Computed values

clean (110) facet of W, reaction [C5H14NSi]* + Mo(MeCp)(CO)2(NO) → MeCp* + [C5H14NSi]Mo(CO)2(NO)* (Mo(MeCp)(CO)2(NO) = dicarbonyl(methylcyclopentadienyl)(nitrosyl)molybdenum) at a full inhibitor layer of (dimethylamino)trimethylsilane (bound by SiMe3(NMe2) → SiC5H14N* + ½ H2; 2.0 per nm²), 1.48 nm² cell | rev-vdW-DF2//r²SCAN+rVV10 (remark: not checked against measurements; from a constrained structure, not a true saddle) | E_TS − E(separated reactants) 2.95 eV | activation energy from the adsorbed state 3.46 eV